Calculated properties

Q: What does HSE06 on r2SCAN+rVV10 geometries give for monoclinic (P21/c) Hf0.5Zr0.5O2 with Ta on 3.12% of the cation sites and N on 1.56% of the anion sites (stress-free, one quasi-random Zr16Hf15TaO63N cell) (remark: not checked against measurements)?
A: The energy relative to the polar Pca21 phase is -69.2 meV per formula unit.

Task: estimate the r2SCAN result for a Zn atom (bonded to 5 O; 2.66 Å from the defect) at interstitial H (charge +1; as a hydroxyl; nearest metals Ga at 2.5 Å, Zn at 2.5 Å, Zn at 2.7 Å, Ga at 2.8 Å and Ga at 3.0 Å) in glassy InGaZnO4 (remark: not checked against measurements; a learned potential made the glass; includes a lasting rearrangement of the glass; without the cell's charged background, about 0.2 eV higher per unit of positive charge; with the core hole its sign may differ).
Answer: initial-state Zn 1s binding-energy shift (relative to its element's mean in the defect-free film) -0.23 eV and initial-state Zn 1s binding-energy shift (relative to the same atom without the defect) 0.18 eV

Q: What does rev-vdW-DF2 give for RhO(hfac)* → RhO* + hfac* on the Rh(111) surface (hfac: hexafluoroacetylacetonate) (remark: this method puts whole depositions too far uphill)?
A: The reaction energy (each species adsorbed separately) is 0.58 eV.

Q: What does dielectric-dependent range-separated hybrid r2SCAN give for Ag-for-S substitution in a freestanding 2H-phase WS2 monolayer?
A: The most stable charge with Fermi level in mid gap is 0.00 e, the highest stable charge is 1 e and the lowest stable charge is -1 e.

Q: What does HSE06 give for C on O's site next to F on O's site in bixbyite In2O3 (space group Ia-3) (in its lowest form at each charge) (remark: a charge isn't stable at this strain; not checked against measurements)?
A: The change in formation energy at +2% biaxial strain in the (001) plane in the most favourable orientation (charge -1, Fermi level at the valence band top) is -306 meV.

Task: estimate the r2SCAN+rVV10 result for a shorted capacitor of polar (Pca21) HfO2 (111) between Ir(111) electrodes (6 cation planes thick, fcc Ir strained to fit the film, abrupt single-domain model, polarization counted from cubic fluorite) (remark: not checked against measurements).
Answer: out-of-plane zero-field polarization of the structure in the film's middle (counted from cubic fluorite) 33.4 μC/cm², electric displacement field in the film's middle 33.8 μC/cm², out-of-plane strain in the film's middle (relative to the bulk at the same in-plane lattice) 0.1 % and mean out-of-plane polar cation-anion offset in the bulk 0.17 Å

Q: What does transition-state theory on r2SCAN+rVV10 (no better than guessing on published processes) give for the initial uptake of (cyclopentadienyl)tris(dimethylamido)hafnium after the inhibitor diethyl sulfide (100 Pa; a full layer wherever it stays) on Cu(111) (clean) vs. a-SiO2 (4.1 OH nm⁻²) (precursor at 10 Pa) (remark: this method missed its lab check on sticking probabilities; first steps on ideal surfaces, not a film's selectivity; one patch of a glass that a learned potential made; the slab has a lower form; this approach missed its lab check on selectivity; uptake on Cu(111) is rough)?
A: The log10 of the uptake rate on Cu(111) over that on SiO2 (150 °C) is 0.0, the log10 of the uptake rate on Cu(111) over that on SiO2 (250 °C) is -12.5 and the log10 of the uptake rate on Cu(111) over that on SiO2 (350 °C) is -0.8.

Task: estimate the LDA result for wurtzite Al0.67Sc0.33N with Ti on 6.25% of the cation sites and compensating vacancies on 2.08% of the cation sites (stress-free, one quasi-random Al28Sc16Ti3N48 cell, uniform polarization reversal through the layered hexagonal structure) (remark: the same calculation in r2SCAN+rVV10 missed its lab check; real films switch at far lower fields).
Answer: intrinsic coercive field from the path's steepest slope (forward) 3.5 MV/cm and intrinsic coercive field from the path's steepest slope (backward) 2.5 MV/cm